Computed values

Crystal, Symmetry, Case, Theory, Remark, Result
amorphous TiO2 network, -, "reaction Ti-O + H2O → Ti-OH + H-O of one molecule with one Ti-O bond, scission of one 1.82 Å bond chosen for its low-energy product, with 5 O around the attacked titanium and 2 Ti subtending 146° at the leaving oxygen", PBE0-D3(BJ) on r2SCAN+rVV10 geometries, the same calculation in r2SCAN+rVV10 missed its lab check on reaction energies; a learned potential made the glass; other bonds change too; the search is unsure in glasses with a metal; the attacked bond doesn't fully break, ΔEr with respect to the isolated gas molecule and the empty glass host (exothermic if < 0) -0.76 eV
wurtzite aluminum nitride, -, "C substituting for N, charge +1, spin 1, about C1 symmetry, nucleus: N with 4 Al at 1.85 to 1.92 Å, 3.14 Å from the atom with the most spin, mean of 2 alike", HSE06, -, ¹⁴N isotropic hyperfine coupling constant 1.87 MHz; dipolar hyperfine coupling T of ¹⁴N (A∥ = A_iso + 2T) 1.54 MHz; ¹⁴N nuclear quadrupole coupling constant 0.38 MHz; asymmetry parameter of the electric-field-gradient (EFG) tensor 0.55; atomic spin population (Voronoi partitioning) 0.052 electrons; PAW-sphere s spin population of the atom 0.002 electrons
gas-phase dissociation c-C5HF7⁺ → C5HF6 (SMILES F[C]1C(F)=CC(F)(F)C1(F)F) + F⁺, -, "parent molecule: 1,3,3,4,4,5,5-heptafluorocyclopentene", ωB97M-V//ωB97X-D3(BJ), not checked against measurements, dissociation energy at 0 K 10.78 eV
a-InGaZnO4 cooled at a rate of 270 × 10¹² K/s, -, "O atom (of a hydroxyl; neighbours Ga at 1.90 Å (which has 4 O), In at 2.30 Å (6 O); H at 0.971 Å; 0.97 Å from the defect) at interstitial H (charge -1; as a hydroxyl; nearest metals Ga at 2.4 Å, In at 2.6 Å, In at 2.6 Å, Zn at 3.0 Å and Ga at 3.2 Å)", LAK on r2SCAN geometries, "such values missed their lab check; a learned potential made the glass; it may ionize in a larger cell; metals trap two of the electrons, and in HSE06 such forms are almost never as stable as charge +1; includes a lasting rearrangement of the glass", NQCC C_Q for ¹⁷O -6.51 MHz; EFG tensor asymmetry 0.73
"aqueous conversion of [Ca(OH)2(H2O)6] (distorted dodecahedral, singlet) to [Ca(OH)2(H2O)4] (octahedral, singlet)", -, equation balanced using liquid H2O, r2SCAN-D4/SMD//B3LYP-D4 with no outer waters, not checked against measurements, ΔG⦵ at 25 °C 14.2 kJ/mol
gas-phase reaction PH2Et → PH2 + Et, -, -, ωB97M(2)//PBE0-D3(BJ), -, BDE at 298 K 298.0 kJ/mol
gas-phase dissociation MgCpBr⁺ → MgCp⁺ + Br, -, -, ωB97M-V//ωB97X-D3(BJ), not checked against measurements, dissociation energy at 0 K 1.96 eV
α-cristobalite SiO2(101) surface with 4.9 single silanol groups per nm², -, "band of the O-H stretch of weakly hydrogen-bonded OH bonded to Hf and Si (one mode per cell) at the reacting site after the step Hf-O-H* + HfCl4 → Hf-O-HfCl3* + HCl (earlier: HfCl4 binds at O-H and loses Cl as HCl, then H2O replaces the grafted group's Cl with OH, releasing HCl (three times)), slab model with a cell area of 1.6 nm²", r2SCAN+rVV10, such values missed their lab check in r2SCAN+rVV10; the product may have lower forms; rough for a hydrogen-bonded group, ν_anh (Morse estimate) 3339 1/cm
the reaction MoH2Cp2(g) + 4 CH3OH(g) → Mo(s) + 5 C2H4(g) + 4 HCHO(g), -, -, rev-vdW-DF2, "this method missed its lab check, putting depositions too far uphill", "ΔE_elec of reaction 4.64 eV; reaction free energy ΔG(T = 200 °C, pi = 1 bar for each gas) 1.00 eV; reaction free energy ΔG(T = 300 °C, pi = 1 bar for each gas) 0.34 eV; reaction free energy ΔG(T = 400 °C, pi = 1 bar for each gas) -0.32 eV"
Li3Ga2, "R-3m, rhombohedral", r²SCAN geometry, r2SCAN with spin–orbit coupling + Boltzmann transport with a constant relaxation time, the same calculation in r2SCAN missed its lab check on Hall coefficients for a constant mean free path, "ordinary Hall effect (OHE) coefficient in a weak a-axis magnetic field at 295 K (negative for electrons) 1.52 ×10⁻¹⁰ m³/C; low-field ordinary Hall coefficient RH at 295 K for B ∥ c 5.59 ×10⁻¹⁰ m³/C; orientation-averaged normal Hall coefficient at 295 K (low field, negative for n-type conduction) 2.87 ×10⁻¹⁰ m³/C"
aqueous-phase Ge–Ge cleavage reaction of GeH(GeH3)(OH)-GeH3 (a cluster model for Ge) with HF, -, "explicit solvation by 3 further H2O, 1 mol dm⁻³ etchant, direct mechanism involving no adduct, as an alternative to the lowest route found", ωB97M-V/C-PCM//B3LYP-D4, this method missed its lab check; ωB97M-V's barriers for Ge and SiGe are far above those from measured etch rates, "ΔG‡(25 °C, largest rise from reactants or any earlier minimum) 152.2 kJ/mol"
isolated Ne⁰–As⁰ atom pair, -, "lowest state found, E(AB) − E(A) − E(B)", scalar-relativistic Hartree-Fock, not checked against measurements, E_int at R = 0.45 Å 911.3 eV; E_int at R = 0.5 Å 672.3 eV; E_int at R = 0.6 Å 394.5 eV; E_int at R = 0.7 Å 241.5 eV; E_int at R = 0.8 Å 144.4 eV; E_int at R = 0.9 Å 86.20 eV
amorphous In-Ga-Zn-O (In:Ga:Zn = 3:1:2), -, "O atom (bonded to 2 In and 2 Zn; 3.64 Å from the defect) at an O vacancy holding one H (charge +1; as H on metal; the missing O was bonded to 2 In, 1 Ga and 1 Zn; nearest metals Zn at 1.8 Å, In at 2.0 Å, In at 2.1 Å, Ga at 2.8 Å and Ga at 3.5 Å)", LAK on r2SCAN geometries, such values missed their lab check; a learned potential made the glass, NQCC C_Q for ¹⁷O 2.38 MHz
"GeH4 at the mono-H-terminated Si(111) surface, one H per topmost Si", -, "molecular adsorption, coverage 0.87 nm⁻²", r2SCAN+rVV10, -, distortion energy of the surface on adsorption 0.00 eV; adsorbate strain energy (distortion/interaction analysis) 0.00 eV; ΔE_int of the deformed adsorbate and slab -0.12 eV; non-local dispersion part of the adsorption energy -0.11 eV; ΔZPVE upon adsorption 0.02 eV; top harmonic vibrational wavenumber of the adsorbate 2169 1/cm
"freestanding ZrO2 membrane with (101) faces and 8 cation layers, derived from the centrosymmetric Pbcn polymorph", -, "H2O adsorbed on both surfaces at 2 per 41 Å² each, indexed to lattice parameters 5.0, 5.6 and 5.2 Å", r2SCAN+rVV10, not checked against measurements; the Pbcn crystal isn't quite a minimum; it may have no barrier to the lower form; sensitive to the arrangement of H; only metastable; the k-mesh can miss a band edge, average ionization potential of the two surfaces 6.91 eV; electron affinity χ (two-surface average) 2.22 eV; calculated VBM–CBM gap (counting any surface states) 4.69 eV
the gas-phase reaction LaMeCl2 → LaCl2 + Me, -, -, PBE0-D3(BJ), not checked against measurements, "BDE at 298 K 268.9 kJ/mol; ΔS(298 K, 1 bar) for the reaction 126 J/(mol K)"